According to SevenNet-0 (machine-learned potential), VMo2AlC2 (P63/mmc) has a C44 of 51.02 GPa, a Poisson's ratio (Voigt–Reuss–Hill average) of 0.382, a longitudinal sound velocity vl (polycrystalline) of 6.403 km/s, a S-wave velocity of the polycrystalline material of 2.803 km/s and a Debye temperature from elastic constants of 411.6 K.
According to MACE-MPA-0 (machine-learned potential), rhombohedral InYCO (R-3m, rhombohedral) has a C44 of 39.81 GPa, a Poisson's ratio (Voigt–Reuss–Hill average) of 0.309, a longitudinal sound velocity vl (polycrystalline) of 5.778 km/s, a S-wave velocity of the polycrystalline material of 3.036 km/s and a Debye temperature from elastic constants of 398.2 K.